BaSnRu2O6 in P4/mmm, #123 | PBE | cell volume per atom 13 Å³ per atom
Ag3Zn in R-3m, #166 | LDA | cell volume per atom 15 Å³ per atom